Calculated properties

[ωB97X-D3(BJ)] ligand redistribution MoH3Cl(g) + SiH4(g) → MoH4(g) + SiH3Cl(g): ΔS‡ for the triplet channel referenced to the isolated reactants (T = 298 K, p = 1 bar) = -133.1 J/(mol K), ΔE_ZPE (triplet TS minus separated reactants) = 6.9 kJ/mol
[rev-vdW-DF2//r2SCAN+rVV10] clean CoSi2(111) (Si-Co-Si trilayer at the surface) after uptake of 0.9 O/nm², removal of one surface atom as CoO(g), 1.10 nm² cell (remark: not checked against measurements; an upper bound): removal energy at the easiest site found, with any ligands taken from the surface = 7.16 eV
[rev-vdW-DF2] Rh(100) with adsorbed CF2C(O)CC(CF3)O (remark: this method missed its lab check): formation energy referenced to gas-phase H2O, CH4, HF and H2 = 8.28 eV
[transition-state theory on r2SCAN+rVV10] H-terminated Si(110) except at the reaction site, reaction SiHCl3(g) → SiCl3* + H* (dissociative adsorption) at two top atoms that face each other across a trough (bare Si and bare Si), 1.25 nm² cell (remark: this method missed its lab check on barriers): log10 r (r in s⁻¹ per free site), from the gas phase at 1 Torr and 400 °C = 2.3, log10 r (r in s⁻¹ per free site), from the gas phase at 1 Torr and 600 °C = 2.3, log10 r (r in s⁻¹ per free site), from the gas phase at 1 Torr and 800 °C = 2.4, log10 r (r in s⁻¹ per free site), from the gas phase at 1 Torr and 1000 °C = 2.4, log₁₀ of the first-order rate constant for reaction from the adsorbed state, in s⁻¹, at 400 °C = 11.1, log₁₀ of the first-order rate constant for reaction from the adsorbed state, in s⁻¹, at 600 °C = 11.5